Computed values

We ran rev-vdW-DF2 on Al(CH₃)₃I(a) → Al(CH₃)₃(a) + I(a) on the Mo(110) facet (remark: this method missed its lab check; an adsorbate has partly split; a pose with a barely broken bond is lower; further bonds break past the saddle) and found that its reaction barrier measured from the adsorbed reactant is 0.06 eV.
When the reaction CNH2* → NH2* + C* on Si-terminated HfSi(210) (axes b < c < a) is calculated with rev-vdW-DF2 (remark: this method missed its lab check), the reaction barrier measured from the adsorbed reactant is 1.52 eV.
We ran r2SCAN+rVV10//rev-vdW-DF2 on the reaction NH3* → NH2* + H* on Ru(0001) precovered with 0.6 cymene per nm² (1.59 nm² cell, cymene: p-cymene) (remark: the same calculation in rev-vdW-DF2 missed its lab check on clean surfaces' barriers) and found that its reaction barrier measured from the adsorbed reactant is 1.35 eV and its reverse activation barrier from the separately adsorbed products is 1.61 eV.
When the reaction SiF* → F* + Si* on Si-terminated IrSi(011) (axes b < a < c) is calculated with RPBE//rev-vdW-DF2, the reaction barrier measured from the adsorbed reactant is 0.81 eV.
We ran optB88-vdW//rev-vdW-DF2 on the bond-breaking step CH₃CH(CH₃)OH* → CH₃CH(CH₃)O* + hydrogen adatom on rhodium (111) with a preadsorbed CO density of 9.9 nm⁻² (1.01 nm² cell) (remark: the same calculation in rev-vdW-DF2 missed its lab check on clean surfaces' barriers) and found that its reaction barrier measured from the adsorbed reactant is 1.44 eV, its TS energy vs. gas-phase reactant is 0.55 eV and its difference in gas-referenced transition-state energy between the covered and clean surfaces (covered − clean) is 0.61 eV.
We ran optB88-vdW//rev-vdW-DF2 on the reaction Ti(N(CH3)2)2(NH)* → Ti(HN(CH3)2)(N(CH3)2)N* on N/Ti-terminated TiN(100) (remark: the same calculation in rev-vdW-DF2 missed its lab check) and found that its reaction barrier measured from the adsorbed reactant is 1.87 eV.
When the elementary step P(CH₃)₃* + * → P(CH₃)₂* + CH₃* on Cu(111) is calculated with rev-vdW-DF2 (remark: this method missed its lab check), the reaction barrier measured from the adsorbed reactant is 1.66 eV and the TS energy vs. gas-phase reactant is 0.20 eV.
When the reaction SiOCH(CH2N(CH3)2)(CH3)* → dmap* + Si* on Ni-terminated δ-Ni2Si(100) (axes b < a < c) (dmap: 1-dimethylamino-2-propoxide) is calculated with r2SCAN+rVV10//rev-vdW-DF2 (remark: the same calculation in rev-vdW-DF2 missed its lab check; the saddle has no imaginary mode on a rigid slab), the reaction barrier measured from the adsorbed reactant is 1.18 eV.
We ran RPBE//rev-vdW-DF2 on the decomposition of surface-bound Ni(CH₂CHCH₂)(CH₂CCH₂) to surface-bound Ni(CH₂CHCH₂) and CH₂CCH₂ on silicon-terminated NiSi₂(111) and found that its reaction barrier measured from the adsorbed reactant is 0.67 eV.
We ran optB88-vdW//rev-vdW-DF2 on the reaction CH3O* → HCHO* + H* on Si-terminated C54-TiSi2(111) (remark: the same calculation in rev-vdW-DF2 missed its lab check) and found that its reaction barrier measured from the adsorbed reactant is 1.41 eV.
We ran RPBE//rev-vdW-DF2 on the dissociation of adsorbed CH₃C(C)C(CH₂)CH₃ into adsorbed CH₃C(C)C(CH)CH₃ and adsorbed H on the Ru/Si-terminated (110) surface of CsCl-type RuSi and found that its reaction barrier measured from the adsorbed reactant is 0.74 eV.
When the dissociation step *Al(CH₂CHCH₂)(CH₃) → *Al(CH₂CHCH₂) + *CH₃ on the (110) facet of NiAl terminated by both Al and Ni is calculated with rev-vdW-DF2 (remark: this method missed its lab check), the reaction barrier measured from the adsorbed reactant is 0.67 eV.
We ran r2SCAN+rVV10//rev-vdW-DF2 on the reaction CH3CH(CH2)CH3* → CH3C(CH2)CH3* + H* on Al-terminated θ-CuAl2(001) (remark: the same calculation in rev-vdW-DF2 missed its lab check) and found that its reaction barrier measured from the adsorbed reactant is 0.96 eV.
We ran optB88-vdW//rev-vdW-DF2 on the reaction SiH3CH3* → SiH2CH3* + H* on Sc/Si-terminated ScSi(010) (axes c < a < b) (remark: the same calculation in rev-vdW-DF2 missed its lab check) and found that its reaction barrier measured from the adsorbed reactant is 0.20 eV and its TS energy vs. gas-phase reactant is -0.93 eV.
We ran optB88-vdW//rev-vdW-DF2 on dissociation of adsorbed AlH₃(N(CH₃)₃) into adsorbed AlH₂(N(CH₃)₃) and an adsorbed H atom on the (0001) surface of Co (remark: the same calculation in rev-vdW-DF2 missed its lab check; it probably has a faster way to split) and found that its reaction barrier measured from the adsorbed reactant is 0.06 eV and its TS energy vs. gas-phase reactant is -2.69 eV.
When SiH₃CH₃(a) → SiH₂CH₃(a) + H(a) on the W(110) facet is calculated with optB88-vdW//rev-vdW-DF2 (remark: the same calculation in rev-vdW-DF2 missed its lab check; it probably has a faster way to split), the reaction barrier measured from the adsorbed reactant is 0.02 eV and the TS energy vs. gas-phase reactant is -2.60 eV.
We ran rev-vdW-DF2 on the reaction Mo((CH3)3CN)2(CH3NCH2)(N(CH3)2)* → Mo((CH3)3CN)2(N(CH3)2)* + CH3NCH2* on Si-terminated Mo3Si(110) (remark: this method missed its lab check; the barrier may be too low, as DFT didn't follow the whole path) and found that its reaction barrier measured from the adsorbed reactant is 0.36 eV.
We ran optB88-vdW//rev-vdW-DF2 on the reaction CH₂CC* → CH₂* + C2* on Si-terminated MnP-type RhSi(011) (axes b < a < c) (remark: the same calculation in rev-vdW-DF2 missed its lab check) and found that its reaction barrier measured from the adsorbed reactant is 1.17 eV.
We ran optB88-vdW//rev-vdW-DF2 on splitting of chemisorbed SiBr₂CH₃ into adsorbed SiBrCH₃ and a bromine adatom on Si-terminated MoSi₂(112) with the tetragonal structure (remark: the same calculation in rev-vdW-DF2 missed its lab check) and found that its reaction barrier measured from the adsorbed reactant is 0.53 eV.
When dissociation of adsorbed Al(C₂H₅)F into Al(C₂H₅)* and F* on Al-terminated RuAl(100) is calculated with RPBE//rev-vdW-DF2, the reaction barrier measured from the adsorbed reactant is 0.88 eV.
When CH₃N(a) → CH₂N(a) + H(a) on the Ir(111) facet is calculated with RPBE//rev-vdW-DF2, the reaction barrier measured from the adsorbed reactant is 1.18 eV.
When CH₃Cl* dissociation to CH₃* + Cl* on the RhAl(110) surface exposing both Al and Rh is calculated with optB88-vdW//rev-vdW-DF2 (remark: the same calculation in rev-vdW-DF2 missed its lab check), the reaction barrier measured from the adsorbed reactant is 0.73 eV and the TS energy vs. gas-phase reactant is 0.24 eV.
When the formation of Al(CH₃CH(CH₂)CH₃)F* and F* from Al(CH₃CH(CH₂)CH₃)F₂* on the Al-terminated (110) facet of γ-phase TiAl is calculated with optB88-vdW//rev-vdW-DF2 (remark: the same calculation in rev-vdW-DF2 missed its lab check), the reaction barrier measured from the adsorbed reactant is 0.64 eV and the TS energy vs. gas-phase reactant is -1.46 eV.
When transfer of one H atom from adsorbed cyclo[CCHCHCHCHCH] to the surface, giving cyclo[CCCHCHCHCH]*, on the aluminum-terminated (110) facet of Al₃Ti is calculated with rev-vdW-DF2 (remark: this method missed its lab check), the reaction barrier measured from the adsorbed reactant is 0.84 eV.